According to RPBE//rev-vdW-DF2, transfer of CH₂CHCH₂ from adsorbed Ni(CH₂CHCH₂) to the Ni/Si-terminated NiSi(111) surface, leaving Ni* (remark: the saddle has no imaginary mode on a rigid slab) has a forward activation barrier from the adsorbed reactant of 1.05 eV. At the RPBE//rev-vdW-DF2 level, SiClCH₂CHCH₂(ads) → CH₂CHCH₂(ads) + SiCl(ads) on RhSi(011) with Si termination, MnP structure type, axes b < a < c shows a forward activation barrier from the adsorbed reactant of 0.38 eV. At the r²SCAN+rVV10//rev-vdW-DF2 level, CH₃NH₂(ads) → CH₃(ads) + NH₂(ads) on Ni(111) (remark: the same calculation in rev-vdW-DF2 missed its lab check) shows a forward activation barrier from the adsorbed reactant of 1.98 eV and an ETS relative to the gas-phase reactant of 0.73 eV. According to rev-vdW-DF2, the reaction SiBrI2* → SiBrI* + I* on Si-terminated NbSi2(10-12) (remark: this method missed its lab check) has a forward activation barrier from the adsorbed reactant of 0.07 eV. According to rev-vdW-DF2, SiFCH₃(ads) → CH₃(ads) + SiF(ads) on Ir(111) (remark: this method missed its lab check) has a forward activation barrier from the adsorbed reactant of 0.39 eV. At the rev-vdW-DF2 level, the reaction Ti(N(CH3)2)2(NH2)Cl2* → Ti(N(CH3)2)2Cl2* + NH2* on N/Ti-terminated TiN(100) (remark: this method missed its lab check) shows a forward activation barrier from the adsorbed reactant of 1.14 eV. At the optB88-vdW//rev-vdW-DF2 level, the surface reaction CHNH_ads → CH_ads + NH_ads at the Al/Co-terminated (110) surface of CoAl (remark: the same calculation in rev-vdW-DF2 missed its lab check) shows a forward activation barrier from the adsorbed reactant of 0.90 eV. At the r²SCAN+rVV10//rev-vdW-DF2 level, the surface dissociation step AlClI₂* + * → AlI₂* + Cl* on Al/Rh-terminated RhAl(110) (remark: the same calculation in rev-vdW-DF2 missed its lab check; a pose with a barely broken bond is lower; the saddle has no imaginary mode on a rigid slab) shows a forward activation barrier from the adsorbed reactant of 0.05 eV. According to rev-vdW-DF2, H atom transfer from adsorbed CH₂CHCHCH₂ to the Al-terminated θ-CuAl₂(001) surface, leaving CH₂CHCHCH* (remark: this method missed its lab check) has a forward activation barrier from the adsorbed reactant of 1.69 eV and an ETS relative to the gas-phase reactant of -0.12 eV. According to r²SCAN+rVV10//rev-vdW-DF2, cyclo[C(CH₂CH₃)CH₂CH₂CH₂CH₂CH]* → cyclo[C(CH₂CH₃)CH₂CH₂CH₂CHCH]* + H* on Ru(101̄1) (remark: the same calculation in rev-vdW-DF2 missed its lab check) has a forward activation barrier from the adsorbed reactant of 0.12 eV and an ETS relative to the gas-phase reactant of -1.88 eV. At the optB88-vdW//rev-vdW-DF2 level, the reaction Si2* → 2 Si* on Si-terminated tetragonal WSi2(112) (remark: the same calculation in rev-vdW-DF2 missed its lab check; the surface itself rearranges; the saddle has no imaginary mode on a rigid slab) shows a forward activation barrier from the adsorbed reactant of 0.31 eV. According to r²SCAN+rVV10//rev-vdW-DF2, MoO₂Br₂* → MoO₂Br* + Br* on Mo(110) already carrying 5.3 × 10¹⁴ H adatoms/cm² (slab cell with a surface area of 1.12 nm²) (remark: the same calculation in rev-vdW-DF2 missed its lab check on clean surfaces' barriers; it may split as it lands) has a forward activation barrier from the adsorbed reactant of 0.47 eV. According to RPBE//rev-vdW-DF2, the reaction AlH(N(CH3)2)2* → Al(N(CH3)2)2* + H* on Al-terminated Al3Ti(110) has a forward activation barrier from the adsorbed reactant of 0.43 eV and an ETS relative to the gas-phase reactant of -1.08 eV. According to r²SCAN+rVV10//rev-vdW-DF2, CH₃CH₂I(ads) → C₂H₅(ads) + I(ads) on the Co(0001) surface (remark: the same calculation in rev-vdW-DF2 missed its lab check; the barrier may be too low, as DFT didn't follow the whole path) has a forward activation barrier from the adsorbed reactant of 0.18 eV and an ETS relative to the gas-phase reactant of -1.03 eV. According to rev-vdW-DF2, the reaction Me-amd* → CH3NC(CH3)NCH2* + H* on Ru/Si-terminated CsCl-type RuSi(110) (Me-amd: N,N'-dimethylacetamidinate) (remark: this method missed its lab check) has a forward activation barrier from the adsorbed reactant of 1.06 eV. According to optB88-vdW//rev-vdW-DF2, the surface dissociation step CH₃NHCHCH₂* + * → CH₃NHCHCH* + H* on Co/Si-terminated CoSi(100) (remark: the same calculation in rev-vdW-DF2 missed its lab check) has a forward activation barrier from the adsorbed reactant of 1.01 eV and an ETS relative to the gas-phase reactant of -0.75 eV.